Computed values

Q: What does HSE06 give for a Re atom occupying a Ga lattice site (Re(Ga)) in IGZO (InGaZnO₄) (space group P2/m) (ordered cation arrangement, net magnetization 2 μB (q = +2), 3 μB (q = +1)) (remark: such energies were too low in their lab check)?
A: The vertical defect-to-conduction-band transition energy, initial charge +1 is 1.67 eV and the vertical optical emission energy, defect to valence band, charge +1 before capture is 1.35 eV.

Q: What does HSE06 give for B on Si's site next to a vacancy of O in alpha-quartz SiO2 (space group P3221) (net spin 0 μB at charge +1 and 1 μB at charge 0, in a metastable form at charge 0) (remark: such energies were too low in their lab check)?
A: The vertical defect-to-conduction-band transition energy, initial charge 0 is 5.61 eV and the vertical optical emission energy, defect to valence band, charge 0 before capture is 2.21 eV.

Q: What does DD-r²SCAN give for an Al atom occupying a Zr lattice site (Al(Zr)) in m-zirconia (overall spin moment 1 μB when the defect charge is 0, 0 μB when it is -1) (remark: the same atoms are lower as another defect; the host also self-traps holes; such values missed their lab check)?
A: The vertical photoionization energy for hole emission from charge state 0 is 2.88 eV.

Task: estimate the r2SCAN result for a B interstitial (Bᵢ) in monoclinic hafnium oxide (space group P2₁/c) (overall spin moment 1 μB when the defect charge is -2, 0 μB when it is -3, metastable arrangement when it is -3) (remark: one charge is never the lowest (negative U); such energies were too low in their lab check).
Answer: vertical defect-to-conduction-band transition energy, initial charge -3 1.49 eV

Q: What does r2SCAN give for As on C's site in C (space group Fd-3m) (net spin 0 μB at charge +1 and 1 μB at charge 0) (remark: depends on the cell's size; such energies were too low in their lab check)?
A: The vertical defect-to-conduction-band transition energy, initial charge 0 is 0.10 eV and the vertical optical emission energy, defect to valence band, charge 0 before capture is 4.26 eV.

Task: estimate the DD-r²SCAN result for a W interstitial (Wᵢ) in α-gallium nitride (overall spin moment 2 μB when the defect charge is +2, 1 μB when it is +1, metastable arrangement when it is +1) (remark: such values missed their lab check).
Answer: vertical defect-to-conduction-band transition energy, initial charge +1 1.17 eV, vertical optical emission energy, defect to valence band, charge +1 before capture 2.52 eV and vertical photoionization energy for hole emission from charge state +2 3.67 eV

Task: estimate the HSE06 result for a Cu atom occupying a Hf lattice site (Cu(Hf)) in HZO (HfZrO₄) (space group Pc) (overall spin moment 3 μB when the defect charge is 0, 2 μB when it is -1) (remark: the same atoms are lower as another defect; the spin is unsure; the host also self-traps holes; such energies were too low in their lab check).
Answer: vertical photoionization energy for hole emission from charge state 0 2.21 eV

Task: estimate the HISS result for a Sb atom occupying an Al lattice site (Sb(Al)) in alpha-alumina (overall spin moment 1 μB when the defect charge is -3, 0 μB when it is -4, metastable arrangement when it is -4) (remark: one charge is never the lowest (negative U); an unsure charge correction; such values missed their lab check).
Answer: vertical defect-to-conduction-band transition energy, initial charge -4 2.62 eV and vertical optical emission energy, defect to valence band, charge -4 before capture 6.83 eV